With r2SCAN, we obtain for AuNa<sub>2</sub>KH<sub>5</sub> in I4/mcm a net magnetic moment of 0.0 μB per atom.

With r2SCAN, we obtain for OsSbAs in Pmn2<sub>1</sub> a formation energy of -0.1 eV per atom.

With r2SCAN+rVV10, we obtain for SnBiBaRbTe<sub>4</sub>Se in Cmc2<sub>1</sub> a formation energy of -0.9 eV per atom.

Calculations on InMg<sub>5</sub> in R3 with r2SCAN yield a net magnetic moment of 0.0 μB per atom.

With r2SCAN+D4, we obtain for SbSICl<sub>8</sub> in C2/m a density of 2.93 g/cm³ and an energy above competing phases of 56 meV/atom.

Calculations on Ni<sub>3</sub>O<sub>5</sub>B in P2/m with r2SCAN+U (remark: the magnetic order is undecided) yield a largest atomic moment of 1.63 μB, a magnetisation of 0.71 T, a size of the spin polarisation at Fermi level of 100 % and a lead of parallel spins over the best other order of 1 meV per magnetic atom.

With r2SCAN+rVV10, we obtain for Ca2BiVO6 in Cmc21 a volume of 14 Å³ per atom.

With r2SCAN, we obtain for In<sub>2</sub>Zn<sub>2</sub>YbCa in P-3m1 a bulk modulus of 49 GPa.

Calculations on CrKTe<sub>2</sub> in P-3m1 with PBE yield a formation energy of -0.6 eV per atom.

With the RPA on the volume (on PBEsol's orbitals), we obtain for TiMgLi<sub>2</sub>O<sub>4</sub> in P4/nmm a volume by the RPA of 8.83 Å³ per atom.

With r2SCAN, we obtain for NbScGe in P-62m a volume of 19 Å³ per atom.

Calculations on PbSr<sub>2</sub>SbO<sub>6</sub> in P2<sub>1</sub>/c with r2SCAN yield a net magnetic moment of 0.0 μB per atom.

Calculations on NOI in C2/m with r2SCAN+D4 yield a formation energy of 0.2 eV per atom.

Calculations on CsFeTaTe4 in I-4 with r2SCAN yield a net magnetic moment of 0.0 μB per atom.

With r2SCAN+D4, we obtain for BiHgO2Br in C2/c a volume of 21 Å³ per atom.

With r2SCAN+U+rVV10, we obtain for Ni<sub>3</sub>O<sub>4</sub> in Imma a density of 5.88 g/cm³, an energy above competing phases of 55 meV/atom and a states at Fermi level of 0.34 per eV per atom.